crystal	symmetry	theory	calculated band gap [eV]
C₁₄H₁₆N₄S₂Si	P1̄	DFT-HSE06	3.38
Au₂Al₂Se₃S	C2	DFT-HSE06	2.72
LiV₃O₆(TeO₃)₂	P1̄	DFT-HSE06	3.11
BaPdGa4	Pmma	DFT-r2SCAN	0.00